Computed values

With PBEsol, we obtain for randomly distributed substitutional W on Ti sites in NTi (Fm-3m, No. 225) (defect-to-lattice-site ratio 2.9:100, corresponding to 6% of the titanium positions) a mass density of 6.18 g/cc and a volume change relative to the perfect crystal with the same number of lattice sites (uncertainty at least 0.5 percentage points) of 0.4 %.